Computed values

Ge3N4 in P6_3/m, β-Si3N4-type structure, in shear on (0001) along [-12-10], other stresses relaxed
functional: r2SCAN
shortest Ge–N bond length at peak stress among bonds present in the unstrained crystal: 1.82 Å
largest separation of initially neighbouring germanium and nitrogen atoms at the highest stress reached: 1.90 Å

gaseous Ge(Me-amd)2⁺, doublet, cation of: bis(N,N'-dimethylacetamidinato)germanium
functional: ωB97X-D3(BJ)
distance from the Ge centre to the nearest ligand N atom: 1.906 Å
center-to-ligand d_max(Ge–N): 2.024 Å
smallest N–Ge–N bond angle: 67 degrees
widest N–Ge–N angle: 161 degrees